formula & symmetry & case & theory & transition level ε(+3/+4) measured from the VBM [eV] & transition level ε(+3/+4) measured down from the CBM [eV] \\
\hline
O$_9$Te$_2$V$_2$ & P2$_1$/c & Te$_{\mathrm{i}}$ & HSE06 hybrid DFT & 1.59 & 1.64 \\